Computed values

| Crystal | Symmetry | Functional | Remark | E − E(Pm order, 46% unlike pairs) [meV per atom] |
|---|---|---|---|---|
| triclinic Cd4AsPCl2 | P1, triclinic | PBE+D3(BJ) | doubtful: it includes the strain energy of another functional's geometry | -43.44 |